First-principles data

Compound & Symmetry & System & experiment & Theory & Remark & Result \\
\hline
MgPb3S2Se2 & R-3m, No. 166 & - & - & hybrid DFT (HSE06) & doubtful: it includes the strain energy of another functional's geometry & formation energy -0.8 eV atom⁻¹ \\
In5NAs3Sb & R3m, No. 160 & at 0.5 gigapascals & - & r2SCAN+SOC & - & DOS within ~0.2 eV of E_F 0.073 states/eV per atom \\
Mn2FePb & P4/mmm & - & - & PBEsol+SOC & - & calculated band gap E_g 0.0 eV \\
Zr2RuRh & Fm-3m & - & - & PET-OMat-S (machine-learned potential) & - & G_VRH 39.41 GPa; E_Hill 109.7 GPa; elastic stiffness coefficient c11 214.8 GPa; elastic stiffness coefficient c12 146.1 GPa; elastic stiffness coefficient c44 43.20 GPa; Poisson's ratio (Voigt–Reuss–Hill average) 0.392 \\
Zr2V3Mn & R-3m, No. 166 & - & - & PET-OMat-S (machine-learned potential) & - & formation energy -0.1 eV atom⁻¹ \\
ZrWSe3Te & P3m1, No. 156 & at 4 gigapascals & - & r2SCAN+rVV10 & - & DOS within ~0.2 eV of E_F 0.422 states/eV per atom \\
α-tungsten trioxide & P4/nmm, No. 129 & +3% shear, axes [001] and [110] & unstrained WO3 (P21/c): smallest direct gap 3.5 eV (direct optical gap, photoelectrochemical) & DFT (r2SCAN) & - & calculated smallest valence-to-conduction band gap at the same k-point 0.943 eV \\
ZnSbTe & Pmn2_1, No. 31 & - & - & hybrid DFT (HSE06) & - & DOS within ~0.2 eV of E_F 0.321 states/eV per atom \\
CaMgLa2 & Fm-3m & - & - & hybrid DFT (HSE06) & - & calculated band gap E_g 0.0 eV \\
two-layer pseudowollastonite (calcium metasilicate) & - & +2% biaxial strain parallel to (001), zero out-of-plane strain & - & optB86b-vdW & - & calculated smallest valence-to-conduction band gap at the same k-point 4.773 eV \\
SrSF & C2/m, No. 12 & - & - & DFT (LDA) & - & calculated band gap E_g 2.5 eV \\
H5NCl2 & Imm2, No. 44 & - & - & PET-OMat-S+D3(BJ) (machine-learned potential) & - & B_0 15 GPa \\
HfNb5 & Cmmm & at 7.5 GPa & - & MACE-MPA-0 (machine-learned potential) & - & min. optical phonon freq. at Γ (imag. as negative) 83.19 cm-1 \\
YAu4 & I4/mmm & - & - & PET-OMAD-S (machine-learned potential) & without LO-TO splitting & top zone-centre optical mode 188 cm-1 \\
Mn2FeSi & F-43m & - & - & r2SCAN+rVV10 & not the ground state & formation energy -0.1 eV atom⁻¹ \\
GeSSe & I212121 & - & - & PET-MAD-S 1.6 (machine-learned potential) & without LO-TO splitting & top zone-centre optical mode 372 cm-1 \\